- reaction Mo(Cp)* + H* → Mo* + CpH* on Si-terminated Mo5Si3(110): rev-vdW-DF2 Mo-C bond length in the transition state (breaking bond) 3.10 angstrom, C-H separation at the saddle point for the nascent bond 1.10 angstrom, transition-state imaginary-mode wavenumber with immobile slab atoms, sign dropped 66 cm^-1, total net Bader charge of the adsorbed species in the TS geometry -0.71 e, ZPE difference between transition state and initial state 0.02 eV